Calculated properties

Q: What does PBEsol give for silicon replacing antimony (Si_Sb) in rhombohedral Au5Sb (space group No. 155) (1 out of 4)?
A: The a-axis length is 5.122 Å, the lattice parameter c is 14.08 Å, the average distance from the dopant site to its 12 nearest neighbors is 2.887 Å and the per-atom volume change ΔV/V_0 is -1.029 %.

When InTe (I4/mcm) is measured, the density is 6.29 g/cm³ (298 K).
Task: estimate the PBEsol result for InTe (space group C2/m).
Answer: a-axis length 12.20 Å, b-axis length 4.421 Å, lattice parameter c 4.758 Å, ρ_calc 6.671 g cm⁻³, ⟨d_NN⟩ 2.851 Å and interaxial angle β in the conventional cell 109.8 degrees

Q: What does PBEsol give for Sn substituting for Al (site 2 of 2) in Al2AsSb (space group P2) (1 in 12)?
A: The a-axis length is 5.993 Å, the b-axis length is 5.978 Å, the lattice parameter c is 9.322 Å, the average distance from the dopant site to its 4 nearest neighbors is 2.763 Å and the per-atom volume change ΔV/V_0 is 1.929 %.

Experimentally, CuO (C2/c) has a density of 6.4 g/cm³ (293 to 298 K).
Task: estimate the PBE result for tetragonal CuO (space group No. 131).
Answer: a-axis length 2.952 Å, lattice parameter c 5.161 Å, ρ_calc 5.873 g cm⁻³, ⟨d_NN⟩ 1.960 Å and shortest interatomic distance 1.960 Å